Benchmark for Y3Ir2 (I4/mcm)

Band gap. Calculations give 0.00 eV with r2SCAN. In the lab it is 0 eV (a metal, no gap).